DFT results

At the BEEF-vdW level, hcp Cu (P63/mmc) shows a density of states within about 0.2 eV of the Fermi energy of 0.326 states/eV per atom and a ⟨vF⟩ of 10.23 10⁵ m/s. At the r²SCAN level, HfZnBi intermetallic (I4/mmm, no. 139) shows a volume per atom of 22.4 Å^3/atom. According to r²SCAN, Rb₂CsAt₃ (P3̄m1, no. 164) (-0.5% biaxial strain in the (0001) plane) (remark: without LO-TO splitting) has a maximum zone-center phonon frequency (no LO-TO splitting) of 81 cm-1. According to r2SCAN+rVV10, WTaSe₂Te₂ (P3m1, no. 156) has a cell length a of 3.491 angstrom, a lattice parameter c of 13.62 angstrom, a mass per unit volume of 8.985 g/cm³ and an average distance from each atom to its closest neighbor of 2.631 angstrom. According to GGA-PBEsol, Hf₂Ru intermetallic (P4/mmm, no. 123) has a density of states within about 0.2 eV of the Fermi energy of 0.692 states/eV per atom, a ħω_p (directional average) of 4.200 eV, a ħω_p,ab of 4.521 eV, a c-axis Drude plasma frequency of 3.471 eV, a ρ × λ (directional average) of 12.87 10⁻¹⁶ Ω m² and a resistivity–mean free path product in the basal plane of 11.42 10⁻¹⁶ Ω m². At the PET-OMAD-S+D3(BJ) (machine-learned potential) level, the magnesium mercury zinc telluride MgHg₂Zn₃Te₆ (P3m1, no. 156) shows a formation energy from the elements of -0.27 eV/atom. According to HSE, BaTa2F6 (P-31m) has a calculated direct band gap of 0.613 eV and a direction-averaged hole mass mh (harmonic mean) of 0.246 mₑ. According to GGA-PBEsol, KNO3 (R3m) (remark: without LO-TO splitting) has a maximum zone-center phonon frequency (no LO-TO splitting) of 1380 cm-1. According to HISS, Ti₃NbMoAl intermetallic (I4/mmm, no. 139) (remark: without LO-TO splitting) has a maximum zone-center phonon frequency (no LO-TO splitting) of 311 cm-1. At the r²SCAN level, PbSiC (Imm2, no. 44) (remark: doubtful: the k-mesh, or the interpolation on it, may be too coarse; without LO-TO splitting) shows a maximum zone-center phonon frequency (no LO-TO splitting) of 648 cm-1. According to r²SCAN, Ti6ZnSi (P-6m2) has a volume per atom of 15.7 Å^3/atom. At the r²SCAN level, the thallium aluminum phosphide TlAl₃P₄ (P3m1, no. 156) shows a volume per atom of 22.1 Å^3/atom. At the GGA-PBEsol level, Cd₃Mg₂Se₃S₂ (Cm, no. 8) shows a bulk modulus B of 53 GPa. At the HSE level, YCuOSe (P4/nmm) shows a formation energy from the elements of -2.21 eV/atom. At the r²SCAN level, AlSiP (R3m, no. 160) shows a calculated direct band gap of 2.264 eV. At the HSE06+D3(BJ) level, ZrSn₄S₄Se₆ (P3m1, no. 156) shows a calculated electronic band gap of 1.34 eV.